First-principles data

α-cristobalite SiO2(101) with 4.9 single silanols per nm², reaction O-Hf(MeCp)2(OMe)* + NH3 → O-Hf(MeCp)2(NH2)* + MeOH (co-reactant's ligand exchange; following O-H* + Hf(MeCp)2Me(OMe) → O-Hf(MeCp)2(OMe)* + CH4; the grafted Hf is bonded to one O of the surface), 1.63 nm² cell by r2SCAN+rVV10 (remark: this method missed its lab check on barriers; a higher saddle may lie on the way; a lower path may exist) -> Ea from the adsorbed state 1.40 eV, energy of the transition state above the separated reactants 0.90 eV, reverse activation barrier with an intermediate as starting state 0.95 eV
amorphous ternary oxide containing indium and gallium in a mole ratio of 1 to 5, Ga atom (with a share of the trapped electrons; neighbours O at 1.88, 1.97 and 2.02 Å; H at 1.71 Å; nearest metal In at 2.59 Å; 1.71 Å from the defect) at an O vacancy holding one H (charge -1; as H on metal; the missing O was bonded to 3 Ga; nearest metals Ga at 1.8 Å, Ga at 1.9 Å, Ga at 2.2 Å, Ga at 3.3 Å and Ga at 3.9 Å) by r2SCAN ΔSCF (remark: not checked against measurements; a learned potential made the glass; metals trap two of the electrons, and in HSE06 such forms are almost never as stable as charge +1; without the cell's charged background, about 0.2 eV higher per unit of positive charge) -> Ga 2p binding energy relative to the average for gallium in the defect-free film -0.48 eV
Si at the Σ7 symmetric tilt grain boundary of bcc Mo with boundary plane (321) and tilt axis [1̄11], one solute per 0.93 nm² of boundary area by PBEsol (remark: only its sign in r2SCAN was checked against measurements) -> ΔW_sep per solute atom (Rice-Wang), solute at the most stable site of either fracture surface, negative for embrittlement -0.48 eV
a-Y₂Si₂O₇, reaction Y-O + HF → Y-F + H-O of one molecule with one Y-O bond, at one 2.26 Å bond picked for a low transition state and for a low product, with the attacked Y bonded to 8 O, and the leaving O to 1 Si and 2 Y at angles of 98° and 141° to the bond by r2SCAN+rVV10 (remark: a learned potential made the glass) -> calculated Eg (Γ point, unreacted cell without the molecule) 4.72 eV
free-standing Hf₀.₅Zr₀.₅O₂ slab (parent phase: non-polar orthorhombic Pbcn, orientation: (010), cation layers: 2), clean slab, Hf and Zr on alternating planes, indexed to a 4.9 × 5.7 × 5.2 Å bulk cell by r2SCAN+rVV10 (remark: the same calculation in HSE06 missed its lab check; it may have no barrier to the lower form; only metastable; the k-mesh can miss a band edge) -> IP (bulk VBM, higher-vacuum-level side) 5.72 eV, ionization energy from the bulk VBM at the surface with the lower vacuum level 5.44 eV
amorphous In-Ga-Zn-O (In:Ga:Zn = 2:1:2), O atom (neighbours Zn at 1.93 Å (which has 4 O), Zn at 1.98 Å (4 O), Zn at 2.00 Å (4 O), In at 2.11 Å (5 O); 2.29 Å from the defect) at an O vacancy (charge +2; the missing O was bonded to 1 Ga and 3 Zn; nearest metals Ga at 1.8 Å, Zn at 2.0 Å, Zn at 2.2 Å, Zn at 2.7 Å and In at 3.6 Å), 1 eV smearing, energy calibration from the experimental ZnO peak position by r2SCAN with a full core hole (remark: such values missed their lab check; a learned potential made the glass) -> O K-edge absorption threshold (taken at a cross-section of 0.25 Mb) 532.01 eV, centroid energy of the O K-edge absorption spectrum between 528 and 548 eV 538.38 eV, X-ray absorption peak energy Ep (O K edge, 1st of 2 peaks) 533.9 eV, photon energy of O K-edge absorption peak 2 of 2 537.1 eV
a-Mo₃Si, melt-and-quench structure, atoms held fixed by LDA + Kubo-Greenwood on PBEsol geometries (remark: the same calculation in r2SCAN missed its lab check on glasses; not fully relaxed; a learned potential made the glass) -> resistivity at 0 K 131 μΩ cm
amorphous ternary oxide containing indium and gallium in a mole ratio of 2 to 1, In atom (with a share of the trapped electrons; neighbours O at 2.05, 2.09, 2.15 and 2.23 Å; nearest metal In at 2.91 Å; 2.16 Å from the defect) at an O vacancy holding one H (charge -1; as H on metal; the missing O was bonded to 3 In and 1 Ga; nearest metals In at 1.7 Å, Ga at 2.2 Å, In at 2.2 Å, Ga at 2.5 Å and Ga at 3.5 Å) by r2SCAN (remark: not checked against measurements; a learned potential made the glass; metals trap two of the electrons, and in HSE06 such forms are almost never as stable as charge +1; without the cell's charged background, about 0.2 eV higher per unit of positive charge; with the core hole its sign may differ) -> initial-state In 1s binding energy relative to the average for indium in the defect-free film 0.06 eV, initial-state contribution to the In 1s binding energy shift, referenced to the same atom with no defect present 0.73 eV
α-Al2O3 (R-3c), Ge on Al's site next to a vacancy of Al, charge 0, spin 1, about C1 symmetry, nucleus: Al with 6 O at 1.79 to 2.04 Å, 1.94 Å from the atom with the most spin, mean of 2 alike by HSE06 (remark: the ground state is unsure; the isotropic part lacks core polarization) -> principal ²⁷Al hyperfine coupling of smallest magnitude -6.61 MHz, aluminum-27 A-tensor principal value ranked second by magnitude -8.53 MHz, aluminum-27 A-tensor principal value with the largest magnitude -8.75 MHz
second intermediate in the aqueous cleavage of the Si-Ge bond of SiH2(GeH3)-GeH3 (a cluster model of SiGe) by water (helped by ethylenediamine), 3 further explicit waters, etchant at 1 mol/L, associative path; at this point: with the bond broken and a new group on the center by ωB97M-V/SMD//B3LYP-D4 -> charge of the central Si in Knizia's intrinsic atomic orbital scheme 0.89 e, leaving Ge atom charge (IAO) -0.37 e, Wiberg bond index of the newly formed Si–O bond 0.78
wurtzite ZnO (#186), zinc-vacancy-assisted migration of zinc-site indium, path: the lowest for long-range travel within one plane, charge -1 by PBEsol (remark: a rival form or path lies close; not checked against measurements) -> minimum eigenvalue of ΔPij = Pij(saddle) − ⟨Pij(ground state)⟩, averaged over orientations, P being the elastic dipole tensor (positive for expansion) -2.1 eV, middle principal value of the elastic dipole difference between the transition state and the orientational average of the ground state, positive for expansion 0.5 eV, largest principal value of the saddle-point elastic dipole tensor relative to the orientationally averaged ground-state dipole tensor (positive for lattice expansion) 5.8 eV
gas-phase dissociative ionization e⁻ + NEtMe → CH3NCHCH3 + H⁺ + 2 e⁻, parent molecule: ethylmethylaminyl radical by r2SCAN-D4//ωB97X-D3(BJ) (remark: not checked against measurements) -> thermodynamic threshold (T = 0 K) 15.03 eV
tetragonal (P42/nmc) Hf0.5Zr0.5O2 with Si on 6.25% of the cation sites, clamped to the polar phase's (111) plane at +2% biaxial strain, in its own lowest orientation, one quasi-random Hf15Zr15Si2O64 cell by r2SCAN+rVV10 (remark: the tetragonal cell is distorted, and is tetragonal only on average) -> effective coordination number of Si 4.0, mean bond distance of Si to its bonded neighbours 1.665 Å, effective coordination number of Hf 6.2, mean bond distance of Hf to its bonded neighbours 2.113 Å, effective coordination number of Zr 6.6, mean bond distance of Zr to its bonded neighbours 2.149 Å
cluster of 5 Ir atoms on the bare TiN(100) surface, no reaction with the surface by r2SCAN+rVV10 (remark: this method missed its lab check; a larger cell may hold a lower, longer shape) -> energy of the heaped or upright form less the flat-lying form -1.01 eV
monoclinic HfO₂, Niᵢ center, charge +3, spin 1/2, about C1 symmetry, nucleus: O with 1 Ni at 1.83 Å and 3 Hf at 2.18 to 2.22 Å, 1.83 Å from the atom with the most spin, the higher in isotropic coupling's size of 2 such by DD-PBE0 on HSE06 geometries -> isotropic ¹⁷O HFCC -4.19 MHz, b(¹⁷O) in A∥ = a + 2b 2.71 MHz, ¹⁷O quadrupole coupling constant -6.15 MHz, integrated spin magnetization in the atom's Voronoi volume -0.020 electrons
0.25 ML O(hcp)/Ru(0001)-(2×2), C atom (bonded to 3 H and Si; one of 2 alike) of intact adsorbed SiMe2(NMe2)2, θ = 0.99 nm⁻² by r2SCAN on r2SCAN+rVV10 geometries -> initial-state Bader charge of C (no core hole) -0.70 e
free pair of neutral silicon and platinum atoms, b = 0 trajectory on the lowest electronic state found, as a function of relative translational energy by scalar-relativistic CCSD(T) (remark: not checked against measurements; lacks spin-orbit coupling, which matters here) -> minimum internuclear distance at a collision energy of 1 eV 1.598 Å, minimum internuclear distance at a collision energy of 3 eV 1.552 Å, minimum internuclear distance at a collision energy of 10 eV 1.441 Å, minimum internuclear distance at a collision energy of 30 eV 1.273 Å, minimum internuclear distance at a collision energy of 100 eV 1.040 Å, minimum internuclear distance at a collision energy of 300 eV 0.810 Å
aqueous-phase ligand exchange equilibrium [Ga(H₂O)₆]³⁺ + C₃H₄N₂ ⇄ [Ga(C₃H₄N₂)(H₂O)₅]³⁺ + H₂O, ligand, in any protonation state: pyrazole by PBE0-D3(BJ)/SMD//B3LYP-D4 with 12 explicit outer waters (remark: the same calculation in ωB97M-V/SMD missed its lab check; the method's mean absolute error on like measurements is 2.2 log units) -> binding constant expressed as log10 K at 25 °C 2.5
the gas-phase dissociative ionization e⁻ + BMe(OMe)2 → B(OMe)2 + CH3⁺ + 2 e⁻ by r2SCAN-D4//ωB97X-D3(BJ) (remark: not checked against measurements) -> thermodynamic threshold (T = 0 K) 14.32 eV
aqueous conversion of [InCl3(OH)(H2O)2]⁻ (distorted octahedral, singlet) to [InCl3(OH)(H2O)]⁻ (trigonal bipyramidal, singlet), water in the balanced reaction taken as liquid by LC-ωPBE-D3(BJ)/SMD//B3LYP-D4 with no outer waters (remark: not checked against measurements) -> standard Gibbs energy change at 25 °C -15.5 kJ/mol
TaN (#187), freestanding 0.72 nm (0001) film, 5 atomic layers, Ta-terminated on both sides, ordered O adlayer of 6.7 atoms/nm² on the top surface, T = 300 K, transport along [11̄00] by r2SCAN (remark: not checked against measurements; a slightly lower magnetic state may exist; for the clean film: magnetic here, unlike the bulk, perhaps spuriously; for the clean film: functionals differ widely on its moments; for the clean film: not relaxed again in its lowest spin state; for the clean film: another spin state competes) -> ballistic conductance normalized to the clean-film value in the same crystallographic direction 1.24
gas-phase dissociative electron attachment e⁻ + ZrF4(OMe2) → ZrF3(OMe2) + F⁻ by PBE0-D3(BJ)//ωB97X-D3(BJ) (remark: not checked against measurements) -> thermodynamic threshold (T = 0 K) 3.39 eV
amorphous InGaZnO4 of low density (4.75 g/cm³), O atom (bonded to 1 In and 2 Ga; 3.49 Å from the defect) at interstitial H (charge +1; as a hydroxyl; nearest metals Ga at 2.6 Å, In at 2.8 Å, Ga at 2.9 Å, Zn at 3.0 Å and Zn at 3.4 Å) by LAK on r2SCAN geometries (remark: such values missed their lab check; a learned potential made the glass) -> ¹⁷O NMR quadrupolar coupling parameter C_Q 4.56 MHz
amorphous In-Ga-Zn oxide (In:Ga:Zn = 1:1:4), Zn atom (bonded to 3 O; to 4 O without the defect; 1.82 Å from the defect) at an O vacancy (charge 0; the missing O was bonded to 1 Ga and 2 Zn; nearest metals Zn at 1.5 Å, Ga at 1.6 Å, Zn at 1.8 Å, Zn at 3.4 Å and In at 3.6 Å) by HSE06 on r2SCAN geometries (remark: such values missed their lab check; a learned potential made the glass) -> ⁶⁷Zn C_Q -13.8 MHz